First-principles data

Within r2SCAN meta-GGA, Co3Ir3Nb2 [No. 187] (cell parameters taken from Mo2Ir3Co3) is found to have an average DOS within approximately ±0.2 eV of the Fermi level of 0.688 states/eV per atom, a spin polarisation in the vicinity of the Fermi level of -40.69 % and a maximum spin magnetic moment on a single atom of 1.253 μB. GaMg4Pt2Sn [No. 187] was studied in r2SCAN meta-GGA, where its average DOS within approximately ±0.2 eV of the Fermi level equals 0.164 states/eV per atom. Within HSE06 hybrid DFT, Ge2SSnTe2 [No. 164] (at 1 gigapascals) (remark: doubtful) is found to have an average DOS within approximately ±0.2 eV of the Fermi level of 0.015 states/eV per atom. Within TM, GaPt6Ta [No. 123] is found to have an average DOS within approximately ±0.2 eV of the Fermi level of 0.214 states/eV per atom. TiRh2Al [Fm-3m] (on the lattice of TiCo2Al) was studied in LAK, where its average DOS within approximately ±0.2 eV of the Fermi level equals 0.662 states/eV per atom and its mean magnitude of the group velocity on the Fermi surface equals 3.120 10⁵ m/s. Bi2FeY6 [No. 189] was studied in HSE12, where its average DOS within approximately ±0.2 eV of the Fermi level equals 0.492 states/eV per atom, its spin polarisation in the vicinity of the Fermi level equals 62.60 % and its maximum spin magnetic moment on a single atom equals 3.010 μB. Within HSE06 hybrid DFT, KLiHgAs [R3m] is found to have an average DOS within approximately ±0.2 eV of the Fermi level of 0.535 states/eV per atom and a mean magnitude of the group velocity on the Fermi surface of 3.764 10⁵ m/s. Within r2SCAN meta-GGA, L12 Pt3Ti (ε_[001] = +0.5%, uniaxial) (remark: doubtful) is found to have an average DOS within approximately ±0.2 eV of the Fermi level of 0.386 states/eV per atom. TaW7 [No. 123] (biaxial ε∥ = -1%, (100) plane) was studied in N12, where its average DOS within approximately ±0.2 eV of the Fermi level equals 0.357 states/eV per atom, its energy relative to the unstrained structure equals 5.805 meV per atom and its half-trace of the in-plane stress tensor (compression negative) equals -5.435 GPa. Within vdW-DF-cx, AlNiRu [No. 156] is found to have an average DOS within approximately ±0.2 eV of the Fermi level of 1.075 states/eV per atom and a maximum spin magnetic moment on a single atom of 0.000 μB. Within r2SCAN meta-GGA, PtZn2Sn [P63/mmc] (on the lattice of PtZn2Ge) (remark: doubtful: the k-mesh, or the interpolation on it, may be too coarse) is found to have an average DOS within approximately ±0.2 eV of the Fermi level of 0.196 states/eV per atom. Within r2SCAN meta-GGA, CaCoP2Rh4 [No. 71] is found to have an average DOS within approximately ±0.2 eV of the Fermi level of 0.544 states/eV per atom.